Simulation summary

When Cs$_3$BiCl$_6$ (No. 14) is calculated with a fit to the RPA's screening (on r2SCAN's bands), the range-separation parameter μ is 1.18 Å⁻¹. We ran a fit to the RPA's screening (on r2SCAN's bands) on rock-salt LiH and found that its range-separation parameter μ is 1.17 Å⁻¹. We ran a fit to the RPA's screening (on r2SCAN's bands) on TlPb$_3$Cl$_9$ (No. 221) and found that its range-separation parameter μ is 1.20 Å⁻¹. When HfS$_2$ (No. 186) is calculated with a fit to the RPA's screening (on r2SCAN's bands), the range-separation parameter μ is 1.29 Å⁻¹. When α-AlF$_3$ (No. 167) is calculated with a fit to the RPA's screening (on r2SCAN's bands), the range-separation parameter μ is 1.52 Å⁻¹. We ran a fit to the RPA's screening (on r2SCAN's bands) on BiCdS2Cl (Pnma) and found that its range-separation parameter μ is 1.26 Å⁻¹. When Na4TeO5 (I4) is calculated with a fit to the RPA's screening (on r2SCAN's bands), the range-separation parameter μ is 1.35 Å⁻¹. When Tl$_2$SCl$_6$ (No. 225) is calculated with a fit to the RPA's screening (on r2SCAN's bands), the range-separation parameter μ is 1.25 Å⁻¹. We ran a fit to the RPA's screening (on r2SCAN's bands) on MgIn$_2$S$_4$ (No. 74) and found that its range-separation parameter μ is 1.25 Å⁻¹. We ran a fit to the RPA's screening (on r2SCAN's bands) on Tl$_2$HgGeTe$_4$ (No. 121) and found that its range-separation parameter μ is 1.17 Å⁻¹. We ran a fit to the RPA's screening (on r2SCAN's bands) on B$_2$C (No. 127) and found that its range-separation parameter μ is 1.34 Å⁻¹. We ran a fit to the RPA's screening (on r2SCAN's bands) on K$_2$AgP (No. 63) and found that its range-separation parameter μ is 1.16 Å⁻¹. We ran a fit to the RPA's screening (on r2SCAN's bands) on Tl4GeS4 (Cc) and found that its range-separation parameter μ is 1.18 Å⁻¹. When Cs$_2$MgHgF$_6$ (No. 225) is calculated with a fit to the RPA's screening (on r2SCAN's bands), the range-separation parameter μ is 1.40 Å⁻¹. When NaGe$_2$Cl$_5$ (No. 5) is calculated with a fit to the RPA's screening (on r2SCAN's bands), the range-separation parameter μ is 1.22 Å⁻¹. When matlockite (PbClF) (P4/nmm) is calculated with a fit to the RPA's screening (on r2SCAN's bands), the range-separation parameter μ is 1.30 Å⁻¹. When BaP3 (P21/c) is calculated with a fit to the RPA's screening (on r2SCAN's bands), the range-separation parameter μ is 1.23 Å⁻¹. We ran a fit to the RPA's screening (on r2SCAN's bands) on LaLuS3 (Cmcm) and found that its range-separation parameter μ is 1.31 Å⁻¹. We ran a fit to the RPA's screening (on r2SCAN's bands) on K$_2$SnAs$_2$ (No. 72) and found that its range-separation parameter μ is 1.09 Å⁻¹. When ordered PbBr$_{0.5}$Cl$_{1.5}$ (No. 31) is calculated with a fit to the RPA's screening (on r2SCAN's bands), the range-separation parameter μ is 1.22 Å⁻¹. When SrSnN$_2$ (No. 166) is calculated with a fit to the RPA's screening (on r2SCAN's bands), the range-separation parameter μ is 1.40 Å⁻¹. We ran a fit to the RPA's screening (on r2SCAN's bands) on Pa$_2$ZrO$_5$S$_2$ (No. 156) and found that its range-separation parameter μ is 1.35 Å⁻¹. We ran a fit to the RPA's screening (on r2SCAN's bands) on In$_2$Te$_2$Se (No. 44) and found that its range-separation parameter μ is 1.13 Å⁻¹. We ran a fit to the RPA's screening (on r2SCAN's bands) on Ba$_2$AsI (No. 166) and found that its range-separation parameter μ is 1.13 Å⁻¹. We ran a fit to the RPA's screening (on r2SCAN's bands) on Pb$_2$MgF$_6$ (No. 15) and found that its range-separation parameter μ is 1.33 Å⁻¹. When Cs2HgSnTe4 (I-42m) is calculated with a fit to the RPA's screening (on r2SCAN's bands), the range-separation parameter μ is 1.13 Å⁻¹. We ran a fit to the RPA's screening (on r2SCAN's bands) on CsSi (No. 15) and found that its range-separation parameter μ is 1.10 Å⁻¹. When BiSn2Se2I3 (Cmc21) is calculated with a fit to the RPA's screening (on r2SCAN's bands), the range-separation parameter μ is 1.16 Å⁻¹. We ran a fit to the RPA's screening (on r2SCAN's bands) on SrMg$_2$N$_2$ (No. 164) and found that its range-separation parameter μ is 1.30 Å⁻¹.